Computed values

Formula, Symmetry, System, Method, Remark, Result
orthorhombic NbCaO3, -, absolute temperature 300 K, DFT-r2SCAN, -, median free path (heat carriers) 23 nm; median speed (heat carriers) 3.6 km/s; median lifetime (heat carriers) 5.5 ps
strontium cobalt tantalum oxide (Sr3Co2TaO9), C2, -, r2SCAN+U and HSE06, signs depend on the cell's orientation, piezoelectric strain coefficient (d34) 46.6 pC/N; piezoelectric strain coefficient (d36) 44.3 pC/N
cobalt manganese oxide (Co2Mn3O8), Pmn2_1, -, r2SCAN+U, -, spontaneous polarisation 14.7 μC/cm²; switching barrier upper bound 19.8 meV/atom
Tm2O2S, P-3m1, conduction electrons, r2SCAN with spin–orbit coupling, -, Seebeck coefficient at 900 K (doping 1e+18 per cm³) -662 μV/K; Seebeck coefficient at 900 K (doping 1e+19 per cm³) -465 μV/K; Seebeck coefficient at 900 K (doping 1e+20 per cm³) -272 μV/K; Seebeck coefficient at 900 K (doping 1e+21 per cm³) -114 μV/K